{"formula": "zinc blende gallium arsenide", "sg": "F-43m", "case": "Ga_{As}–Si_{As} complex, charge 0, spin 1/2, about C1 symmetry, nucleus: As with 4 Ga at 2.45 to 2.47 Å, 4.04 Å from the atom with the most spin", "xc": "r2SCAN on HSE06 geometries", "remark": "sensitive to the k-mesh; the isotropic part lacks core polarization; in a test radical the isotropic part was over 25% off the all-electron value", "A_iso(⁷⁵As) [MHz]": 39.1, "b(⁷⁵As) (anisotropic hf term, A∥ = a + 2b) [MHz]": 22.9}
{"formula": "Zn2SnO4 (P4122) with Sb on 6.25% of the Zn sites (1.5×10²¹ cm⁻³)", "case": "periodic array of neutral dopants, site beside 4 O, at the undoped r2SCAN lattice, site symmetry 2, no spin-orbit coupling", "xc": "LAK on r2SCAN geometries", "remark": "not checked against measurements; the Fermi level is uncertain", "εF − εc [eV]": 0.859}
{"formula": "hydroxylated monoclinic ZrO2(001) (bridging OH density 7.5 nm⁻²)", "case": "band of the symmetric Si-C stretch of CH3 bonded to Si (one mode per cell) at the reacting site after the step O-H* + SiMe3(NMe2) → O-SiMe3* + HNMe2, 1.1 nm² cell", "xc": "rev-vdW-DF2", "remark": "not checked against measurements; the product may have lower forms", "IIR per cell (E ⊥ surface) [km/mol]": 0.4}
{"formula": "glassy Ga2O3", "case": "O atom (of a hydroxyl; neighbours Ga at 1.87 Å (which has 4 O), Ga at 1.98 Å (5 O); H at 0.967 Å; 0.97 Å from the defect) at interstitial H (charge +1; as a hydroxyl; nearest metals Ga at 2.4 Å, Ga at 2.4 Å, Ga at 2.8 Å, Ga at 3.0 Å and Ga at 3.3 Å)", "xc": "HSE06 ΔSCF on r2SCAN geometries", "remark": "a learned potential made the glass; without the cell's charged background, about 0.2 eV higher per unit of positive charge", "O 1s core-level binding energy shift relative to the O average in the defect-free film [eV]": 1.76}